Calculated properties

1. HfNi2Cu (I4/mmm): r²SCAN average volume per atom 13.0 Å3/atom
2. CNb2 (P-3m1): HSE average volume per atom 13.9 Å3/atom
3. BaInP (P3m1): PET-OMAD-S (machine-learned potential) average volume per atom 29.9 Å3/atom
4. ZrNiGe2 (P4/nmm): vdW-DF3-opt1 average volume per atom 15.9 Å3/atom
5. Rb3TaSe2Po2 (Fmm2): PET-MAD-S 1.6 (machine-learned potential) average volume per atom 40.7 Å3/atom
6. In2Ga2AsP2Sb (P2): GGA-PBEsol average volume per atom 25.4 Å3/atom
7. Cs2AuCdI (P4/nmm), at p = 8 GPa: PET-OMat-S (machine-learned potential) average volume per atom 31.7 Å3/atom
8. NbVRu (I4mm): r²SCAN+SOC average volume per atom 14.9 Å3/atom